crystal  space group  case  method  remark  magnetic moment of the magnesium atom on the lattice site closest to the fault [μ_B]  magnetic moment of Mg far from the fault [μ_B]
hexagonal titanium  P63/mmc  Mg on Ti's site at the top of the slip by 1/3[-12-10] on (10-10)  r2SCAN  this method probably overstates the magnetism  0.02  0.00